DFT results

Q: What does r2SCAN on HSE06 geometries give for a N$_\text{O}$-N$_\text{O}$ pair in β-Ga$_{2}$O$_{3}$ (charge -1, spin 1/2, on the O site with 3 Ga at a mean 1.87 Å and the O site with 3 Ga at a mean 1.87 Å, about C2h symmetry, nucleus: Ga with 1 N at 1.85 Å and 3 O at 1.85 to 1.88 Å, 1.85 Å from the atom with the most spin, mean of 4 alike) (remark: this charge is never the stable one)?
A: The quadrupole coupling eQVzz/h of ⁶⁹Ga is -26.8 MHz and the net spin on the atom (in its Voronoi cell) is -0.001 electrons.

Q: What does r2SCAN on HSE06 geometries give for a Si$_\text{Ga}$-V$_\text{Ga}$ pair in GaN (charge +1, spin 3/2, about C1 symmetry, nucleus: Ga with 4 N at 1.93 to 1.94 Å, 1.93 Å from the atom with the most spin) (remark: a state with opposed spins is lower; the ground state is unsure)?
A: The quadrupole coupling eQVzz/h of ⁶⁹Ga is 9.70 MHz and the net spin on the atom (in its Voronoi cell) is -0.005 electrons.

Q: What does r2SCAN on HSE06 geometries give for a Li$_\text{Zn}$ center in monoclinic ZnGaInO$_{4}$ [P2/m] (Ga and Zn ordered in rows, charge +1, spin 1, about C1 symmetry, nucleus: Ga with 5 O at 1.87 to 2.13 Å, 1.91 Å from the atom with the most spin)?
A: The quadrupole coupling eQVzz/h of ⁶⁹Ga is -13.0 MHz and the net spin on the atom (in its Voronoi cell) is -0.011 electrons.